{"compound": "anatase (TiO2)", "system": "Al substitutional on Ti (AlTi), ground-state configuration in each charge state", "method": "hybrid DFT (HSE06)", "remark": "an unsure charge correction; not checked against measurements", "E_f(strained) − E_f(unstrained) for q = -1 at E_F = E_VBM, hydrostatic ΔV/V_0 = +1.5% [meV]": 62, "formation enthalpy change of the defect in charge state -1 with +2% equibiaxial strain in the (001) plane, Fermi energy at the valence-band edge [meV]": -38, "change in defect formation energy at +1% strain under uniaxial stress along [100], charge state -1, Fermi level at the VBM [meV]": -5}